Computed values

A S monovacancy in Sc₃InS₆ in R3, #146 (9b site (0.0, 0.69, 0.6), under growth conditions most favorable to the defect) was studied in r²SCAN with HSE06 band edges (remark: further charges may be stable), where its formation energy with Fermi level at valence band top (charge +2) equals -1.08 eV, its formation energy with Fermi level at valence band top (charge +1) equals 0.87 eV and its formation energy with Fermi level at valence band top (charge 0) equals 2.24 eV.
Within r²SCAN+rVV10, a neutral O vacancy in Te2SO7 in Pmn21 (site 2a at 0 0.68 0.54, O-rich) is found to have a unrelaxed formation energy of 2.98 eV and a change of net moment of 0.0 μB.
Al on Hf's site next to Ga on Hf's site in HfZrO4 in Pc (an ordered alloy) was studied in PBE0 (remark: some electrons of Al_Hf–Ga_Hf(-4) may be the host's own; Al_Hf–Ga_Hf(-4) may not be converged), where its transition level above valence band (-2/-4) equals 5.63 eV.
Zr₂NiP(101̄) surface in P2₁/m, #11 (2 Zr termination above NiP) was studied in r2SCAN, where its outer atoms move out from slab middle (Zr) equals -0.13 Å.
Within r2SCAN, the (001) surface of TiW4B6 in Cmmm (ending in W2B4 over TiW2B2) is found to have a work function of 5.00 eV.
Within r²SCAN+rVV10 with HSE06 band edges, Fe on In's site in BaIn2Se4 in Fddd (site 32h at 0.09 0.3 0.25) (remark: further charges may be stable) is found to have a transition level above valence band (+1/0) of 0.18 eV, a transition level below conduction band (+1/0) of 2.49 eV, a transition level above valence band (0/-1) of 1.80 eV and a transition level below conduction band (0/-1) of 0.87 eV.
Within r2SCAN, Ca₂Ag₃Au(201̄) surface in Cm, #8 (Ag termination above CaAg) is found to have a work function of 3.55 eV.
The (110) face of kononovite (NaMg(SO₄)F) (O termination above NaSO) was studied in r2SCAN, where its outer atoms move out from slab middle (O) equals -0.22 Å.